Formula; Symmetry; Theory; Remark; Result
double-layer V2PdSe6; -; r2SCAN+rVV10; -; "normal stiffness 70.1 GPa/nm; interlayer sliding stiffness 24.3 GPa/nm; interlayer gap d_gap (nucleus to nucleus) 2.40 Å"
cubic C(100) grown on Cu2ZnGeS4(001); -; r2SCAN+rVV10; -; minimum distance across the interface d_min 1.92 Å
CuS(0001) grown on SiO2(101) (P4_12_12); -; r2SCAN+rVV10; -; minimum distance across the interface d_min 1.98 Å
SrF2(111) grown on CaSO4(100); -; r2SCAN+rVV10; -; "interfacial work of separation 0.609 J/m2; minimum distance across the interface d_min 2.11 Å; dipole potential step across the interface -0.00887 eV"
Fm-3m ZrO2(110) on C2/m SrBi2O4(100); -; r2SCAN+rVV10; -; "interfacial work of separation 0.930 J/m2; minimum distance across the interface d_min 2.23 Å; dipole potential step across the interface 0.807 eV"
alumotantite (aluminium tantalate); -; an optimally tuned hybrid (PBE-based, with a spin-orbit correction); -; excess of the minimum direct energy gap over Eg as predicted by the optimally tuned hybrid 0.03 eV
InGaAs (12.5% In)–Al0.375Ga0.625As0.75Sb0.25 heterointerface, pseudomorphic on GaAs(001); -; HSE06 + SOC; -; "CBO (Al0.375Ga0.625As0.75Sb0.25 relative to In0.125Ga0.875As) 0.486 eV; VBO (In0.125Ga0.875As relative to Al0.375Ga0.625As0.75Sb0.25) -0.163 eV; calculated band gap of In0.125Ga0.875As 1.09 eV; calculated band gap of Al0.375Ga0.625As0.75Sb0.25 1.41 eV"
RbDyO2(0001) on a rhombohedral InSe(0001) substrate; -; r2SCAN+rVV10 with HSE06 band edges; 4f levels left out; "VBO (RbDyO2 relative to InSe) 0.778 eV; CBO (RbDyO2 relative to InSe) 4.69 eV"
CoF2(101) grown on CaGeN2(101); -; r2SCAN+rVV10; -; "interfacial work of separation 1.84 J/m2; minimum distance across the interface d_min 1.84 Å; dipole potential step across the interface 1.43 eV"
Immm Ti3B4(001) on Fm-3m Cu(111), fit 2; -; r2SCAN+rVV10; -; "interfacial work of separation 3.24 J/m2; minimum distance across the interface d_min 2.47 Å; Φ(Ti3B4) − Φ(Cu) -0.921 eV"
SrO(100) grown on Bi2GeTe4(0001); -; r2SCAN+rVV10; -; "interfacial work of separation 0.335 J/m2; minimum distance across the interface d_min 3.49 Å; dipole potential step across the interface -0.537 eV"
NaH(100) on a BaS3(001) substrate; -; r2SCAN+rVV10 with HSE06 band edges; -; "VBO (NaH relative to BaS3) 1.23 eV; CBO (NaH relative to BaS3) 3.67 eV"
ordered TiGe0.25Si1.75; I2_12_12_1, no. 24; r²SCAN; -; "D_calc 4.49 g/cm³; E_compound − E_competing phases 45 meV per atom; E_coh 5.11 eV atom⁻¹; DOS(EF) 0.36 per eV per atom"
PbS(100) grown on Ga4GeO8(001); -; r2SCAN+rVV10; -; "interfacial work of separation 0.671 J/m2; minimum distance across the interface d_min 2.32 Å; dipole potential step across the interface -1.30 eV"
Pm-3m LuPd(100) on R-3m LaCuO2(11-20); -; r2SCAN+rVV10 with HSE06 band edges; this method failed a lab check: a barrier's change between two metals on one substrate; "electron barrier height 1.00 eV; hole barrier height 2.81 eV"
trigonal GeO2(10-11) on a Li2CN2(101) substrate; -; r2SCAN+rVV10 with HSE06 band edges; -; "VBO (GeO2 relative to Li2CN2) -2.35 eV; CBO (GeO2 relative to Li2CN2) -1.84 eV"